Computed values

## amorphous multicomponent oxide with In, Ga and Zn cations in a mole ratio of 1:3:6, Ga atom (bonded to 4 O; to 5 O without the defect; 2.27 Å from the defect) at an O vacancy (charge +2; the missing O was bonded to 2 In, 1 Ga and 1 Zn; nearest metals In at 2.0 Å, Zn at 2.2 Å, Ga at 2.3 Å, In at 2.7 Å and Zn at 3.3 Å)
r2SCAN results
remark: such values missed their lab check; a learned potential made the glass; includes a lasting rearrangement of the glass
gallium-71 quadrupolar coupling C_Q: 24.0 MHz
asymmetry η_Q of the quadrupole coupling tensor: 0.56

## amorphous ternary oxide containing indium and gallium in a mole ratio of 3 to 1, Ga atom (bonded to 5 O at 1.85 to 2.08 Å), quenched, defect-free, sample ID 3
LAK on r2SCAN geometries results
remark: such values missed their lab check; a learned potential made the glass
gallium-71 quadrupolar coupling C_Q: -6.8 MHz

## amorphous In-Ga-Zn oxide (In:Ga:Zn = 4:1:1), Ga atom (bonded to 4 O; to 5 O without the defect; 2.85 Å from the defect) at an O vacancy (charge 0; the missing O was bonded to 2 In and 1 Ga; nearest metals In at 1.6 Å, In at 1.8 Å, Ga at 2.8 Å, In at 3.2 Å and In at 3.9 Å)
r2SCAN results
remark: such values missed their lab check; a learned potential made the glass; includes a lasting rearrangement of the glass
gallium-71 quadrupolar coupling C_Q: 26.0 MHz
asymmetry η_Q of the quadrupole coupling tensor: 0.86

## amorphous ternary oxide containing indium and gallium in a mole ratio of 2 to 1, Ga atom (bonded to 5 O; 2.38 Å from the defect) at interstitial H (charge +1; as a hydroxyl; nearest metals Ga at 2.4 Å, In at 2.7 Å, Ga at 2.8 Å, Ga at 3.0 Å and In at 3.2 Å)
r2SCAN results
remark: such values missed their lab check; a learned potential made the glass
gallium-71 quadrupolar coupling C_Q: -22.2 MHz
asymmetry η_Q of the quadrupole coupling tensor: 0.45

## a-InGaZnO4 cooled at a rate of 3 × 10¹² K/s, Ga atom (bonded to 4 O; 3.52 Å from the defect) at an O vacancy holding two H (charge +2; as one H on metal and a hydroxyl; the missing O was bonded to 2 In and 1 Zn; nearest metals In at 2.1 Å, Zn at 2.1 Å, In at 2.2 Å, Ga at 2.9 Å and Zn at 3.4 Å)
HSE06 on r2SCAN geometries results
remark: such values missed their lab check; a learned potential made the glass
gallium-71 quadrupolar coupling C_Q: 19.7 MHz

## amorphous In-Ga-Zn oxide (In:Ga:Zn = 1:3:2), Ga atom (bonded to 4 O at 1.79 to 1.93 Å), defect-free, quenched sample 3
r2SCAN results
remark: such values missed their lab check; a learned potential made the glass
gallium-71 quadrupolar coupling C_Q: -21.9 MHz
asymmetry η_Q of the quadrupole coupling tensor: 0.25

## amorphous ternary oxide containing indium and gallium in a mole ratio of 1 to 1, Ga atom (bonded to 4 O at 1.79 to 1.83 Å), quenched, defect-free, sample ID 2
r2SCAN with semicore states results
remark: such values missed their lab check; a learned potential made the glass
gallium-71 quadrupolar coupling C_Q: 12.9 MHz

## amorphous In-Ga-Zn oxide (In:Ga:Zn = 5:1:3), Ga atom (bonded to 4 O; 2.76 Å from the defect) at interstitial H (charge +1; as a hydroxyl; nearest metals Zn at 2.4 Å, In at 2.7 Å, Ga at 2.8 Å, In at 2.8 Å and Zn at 3.0 Å)
r2SCAN results
remark: such values missed their lab check; a learned potential made the glass
gallium-71 quadrupolar coupling C_Q: 12.1 MHz
asymmetry η_Q of the quadrupole coupling tensor: 0.22

## amorphous In-Ga-Zn oxide (In:Ga:Zn = 3:1:2), Ga atom (bonded to 4 O; 2.51 Å from the defect) at interstitial H (charge +1; as a hydroxyl; nearest metals Zn at 2.5 Å, Ga at 2.5 Å, In at 2.6 Å, In at 2.8 Å and In at 2.9 Å)
r2SCAN results
remark: such values missed their lab check; a learned potential made the glass; the sign means little, as η is near 1
gallium-71 quadrupolar coupling C_Q: 7.9 MHz
asymmetry η_Q of the quadrupole coupling tensor: 0.91

## amorphous multicomponent oxide with In, Ga and Zn cations in a mole ratio of 1:2:1, Ga atom (neighbours O at 1.85, 1.86 and 1.93 Å; H at 1.54 Å; nearest metal Ga at 2.86 Å; 1.54 Å from the defect) at interstitial H (charge -1; as H on metal; nearest metals Ga at 1.5 Å, Ga at 2.7 Å, In at 2.8 Å, Ga at 3.0 Å and Ga at 3.0 Å)
HSE06 on r2SCAN geometries results
remark: such values missed their lab check; a learned potential made the glass; usually not the lowest form at this charge; includes a lasting rearrangement of the glass
gallium-71 quadrupolar coupling C_Q: 25.0 MHz
asymmetry η_Q of the quadrupole coupling tensor: 0.69

## amorphous multicomponent oxide with In, Ga and Zn cations in a mole ratio of 3:2:1, Ga atom (bonded to 5 O at 1.86 to 2.09 Å), quenched, defect-free, sample ID 1
HSE06 on r2SCAN geometries results
remark: such values missed their lab check; a learned potential made the glass
gallium-71 quadrupolar coupling C_Q: -12.2 MHz

## amorphous multicomponent oxide with In, Ga and Zn cations in a mole ratio of 1:1:4, Ga atom (neighbours O at 1.83, 1.84 and 1.84 Å; H at 1.65 Å; nearest metal Zn at 2.88 Å; 1.65 Å from the defect) at an O vacancy holding one H (charge -1; as H on metal; the missing O was bonded to 1 Ga and 2 Zn; nearest metals Ga at 1.9 Å, Zn at 2.0 Å, Zn at 2.5 Å, Zn at 3.5 Å and Zn at 3.6 Å)
LAK on r2SCAN geometries results
remark: such values missed their lab check; a learned potential made the glass; metals trap two of the electrons, and in HSE06 such forms are almost never as stable as charge +1; includes a lasting rearrangement of the glass
gallium-71 quadrupolar coupling C_Q: 12.7 MHz
asymmetry η_Q of the quadrupole coupling tensor: 0.81

## amorphous ternary oxide containing gallium and zinc in a mole ratio of 5 to 1, Ga atom (bonded to 5 O at 1.87 to 2.00 Å), quenched, defect-free, sample ID 1
LAK on r2SCAN geometries results
remark: such values missed their lab check; a learned potential made the glass
gallium-71 quadrupolar coupling C_Q: 10.8 MHz

## amorphous ternary oxide containing gallium and zinc in a mole ratio of 2 to 1, Ga atom (bonded to 4 O at 1.79 to 1.90 Å), quenched, defect-free, sample ID 1
r2SCAN results
remark: such values missed their lab check; a learned potential made the glass
gallium-71 quadrupolar coupling C_Q: -20.2 MHz
asymmetry η_Q of the quadrupole coupling tensor: 0.82

## amorphous Ga2O3, Ga atom (bonded to 4 O; 3.43 Å from the defect) (the higher in coupling of 2 such) at an O vacancy holding one H (charge -1; as H on metal; the missing O was bonded to 4 Ga; nearest metals Ga at 1.2 Å, Ga at 1.5 Å, Ga at 3.2 Å, Ga at 3.4 Å and Ga at 3.4 Å)
r2SCAN results
remark: such values missed their lab check; a learned potential made the glass; metals trap two of the electrons, and in HSE06 such forms are almost never as stable as charge +1
gallium-71 quadrupolar coupling C_Q: 9.6 MHz
asymmetry η_Q of the quadrupole coupling tensor: 0.45

## amorphous In-Ga oxide (In:Ga = 1:5), Ga atom (bonded to 4 O; 3.72 Å from the defect) at an O vacancy (charge +2; the missing O was bonded to 4 Ga; nearest metals Ga at 2.2 Å, Ga at 2.2 Å, Ga at 2.5 Å, Ga at 2.7 Å and Ga at 3.5 Å)
HSE06 on r2SCAN geometries results
remark: such values missed their lab check; a learned potential made the glass
gallium-71 quadrupolar coupling C_Q: -16.4 MHz

## amorphous multicomponent oxide with In, Ga and Zn cations in a mole ratio of 2:1:1, Ga atom (bonded to 5 O at 1.86 to 2.08 Å), quenched, defect-free, sample ID 1
LAK on r2SCAN geometries results
remark: such values missed their lab check; a learned potential made the glass
gallium-71 quadrupolar coupling C_Q: 13.3 MHz

## amorphous multicomponent oxide with In, Ga and Zn cations in a mole ratio of 1:1:2, Ga atom (with a share of the trapped electrons; neighbours O at 1.85, 1.85 and 1.87 Å; nearest metal In at 2.56 Å; 2.82 Å from the defect) at interstitial H (charge -1; as a hydroxyl; nearest metals Ga at 2.5 Å, In at 2.7 Å, Ga at 2.8 Å, In at 3.0 Å and Zn at 3.1 Å)
LAK on r2SCAN geometries results
remark: such values missed their lab check; a learned potential made the glass; the structure isn't a minimum in HSE06; metals trap two of the electrons, and in HSE06 such forms are almost never as stable as charge +1; includes a lasting rearrangement of the glass
gallium-71 quadrupolar coupling C_Q: -7.4 MHz
asymmetry η_Q of the quadrupole coupling tensor: 0.12

## amorphous ternary oxide containing gallium and zinc in a mole ratio of 1 to 1, Ga atom (with a share of the trapped electrons; neighbours O at 1.87, 1.94 and 2.11 Å; nearest metal Zn at 2.39 Å; 1.45 Å from the defect) at an O vacancy (charge 0; the missing O was bonded to 1 Ga and 2 Zn; nearest metals Ga at 1.4 Å, Zn at 1.6 Å, Zn at 2.2 Å, Ga at 3.1 Å and Ga at 3.5 Å)
HSE06 on r2SCAN geometries results
remark: such values missed their lab check; a learned potential made the glass
gallium-71 quadrupolar coupling C_Q: -39.3 MHz
asymmetry η_Q of the quadrupole coupling tensor: 0.83

## amorphous multicomponent oxide with In, Ga and Zn cations in a mole ratio of 2:2:1, Ga atom (bonded to 4 O; 3.71 Å from the defect) at interstitial H (charge -1; as H on metal; nearest metals In at 1.7 Å, Ga at 2.5 Å, Ga at 2.6 Å, Ga at 3.3 Å and Ga at 3.3 Å)
HSE06 on r2SCAN geometries results
remark: such values missed their lab check; a learned potential made the glass; the structure isn't a minimum in HSE06; usually not the lowest form at this charge
gallium-71 quadrupolar coupling C_Q: -22.0 MHz

## amorphous In-Ga oxide (In:Ga = 1:2), Ga atom (bonded to 5 O; 2.33 Å from the defect) at interstitial H (charge -1; as a hydroxyl; nearest metals Ga at 2.3 Å, Ga at 2.6 Å, Ga at 2.7 Å, In at 2.8 Å and Ga at 3.1 Å)
LAK on r2SCAN geometries results
remark: such values missed their lab check; a learned potential made the glass; metals trap two of the electrons, and in HSE06 such forms are almost never as stable as charge +1; includes a lasting rearrangement of the glass
gallium-71 quadrupolar coupling C_Q: 26.3 MHz

## amorphous multicomponent oxide with In, Ga and Zn cations in a mole ratio of 1:4:1, Ga atom (bonded to 4 O; 3.21 Å from the defect) at interstitial H (charge +1; as a hydroxyl; nearest metals Ga at 2.5 Å, In at 2.7 Å, Ga at 2.8 Å, In at 3.1 Å and Ga at 3.2 Å)
r2SCAN results
remark: such values missed their lab check; a learned potential made the glass; the sign means little, as η is near 1
gallium-71 quadrupolar coupling C_Q: -14.1 MHz
asymmetry η_Q of the quadrupole coupling tensor: 0.95

## amorphous ternary oxide containing gallium and zinc in a mole ratio of 1 to 2, Ga atom (bonded to 4 O; 3.92 Å from the defect) at an O vacancy holding one H (charge -1; as H on metal; the missing O was bonded to 4 Zn; nearest metals Zn at 1.6 Å, Zn at 1.8 Å, Zn at 1.9 Å, Zn at 2.1 Å and Zn at 2.9 Å)
r2SCAN results
remark: such values missed their lab check; a learned potential made the glass; it may ionize in a larger cell; metals trap two of the electrons, and in HSE06 such forms are almost never as stable as charge +1
gallium-71 quadrupolar coupling C_Q: 17.1 MHz
asymmetry η_Q of the quadrupole coupling tensor: 0.64